First-principles data

Al5SiTe4 (I4/m) by GGA-PBEsol -> E_f -0.15 eV per atom
V5Te2 (I4/mmm), on the lattice of V5Se2 by r²SCAN+SOC -> calculated band-gap energy 0.00 eV
Ga3Cd (Cmmm), -2% uniaxial strain along [010] by r2SCAN meta-GGA -> unit-cell edge length a 6.432 Å, b-axis length 8.142 Å, c-axis lattice parameter 2.903 Å, D_calc 7.026 g cm⁻³, mean nearest-neighbor separation 2.903 Å, shortest Ga–X distance (X in the first shell) 2.903 Å
Ta2YLaO8 (C2), +2% biaxial strain in the (001) plane, other dimensions held by r2SCAN meta-GGA (remark: doubtful) -> m_e* 1.53 m_e
Mo4N3 (I4/mmm) by SevenNet-0 (machine-learned potential) -> lowest zone-center optical phonon frequency (negative if imaginary) -142.5 cm⁻¹
Ni2PdB (Cmcm) by BLYP -> DOS near E_F (about ±0.2 eV) 0.605 states/eV per atom
Sn2ZrBa3O9 (P4/mmm), at 3 GPa by optB88-vdW -> m_e* 0.25 m_e
Mo2SSe3 (P2_1/m) by HSE06+D3 -> average volume per atom 19.5 A^3/atom
CdPbAsSb (I212121) by HSE06 hybrid DFT -> calculated band-gap energy 0.00 eV
PdSi3 (Pmmn) by PET-OMat-S (machine-learned potential) -> average volume per atom 15.1 A^3/atom
AuCuCs2Cl2Br4 (I4/mmm) by MACE-MPA-0 (machine-learned potential) -> average volume per atom 34.7 A^3/atom
Mg2TiPb (P4/mmm) by GGA-PBEsol -> incompressibility 66 GPa